First-principles data

PET-OMat-S (machine-learned potential) gives FeLaC2 (#9) a mean atomic volume of 14 Å3/atom. r²SCAN+rVV10 predicts that Ag2CuAl2 (I4mm) has a mean atomic volume of 15 Å3/atom. GGA-PBEsol gives Y2ScTiO6 (R-3) a mean atomic volume of 12 Å3/atom. HSE gives orthorhombic perovskite InBiO3 (#33) (+1.6% uniaxial strain along [010], other dimensions held) a theoretical energy band gap of 4.2 eV.